DFT results

Formula  Symmetry  Case  Functional  E$_{vac}$ − E$_{VBM}$ [eV]
Al$_{2}$NP(11-20) surface  R3m, rhombohedral  6.9-Å-thick slab  HSE06+D3(BJ)  5.73